Calculated properties

| Crystal | Symmetry | Method | Calculated smallest direct gap [eV] |
|---|---|---|---|
| ordered Mg0.2Cd0.8Te | Imm2 | GGA-PBE | 0.864 |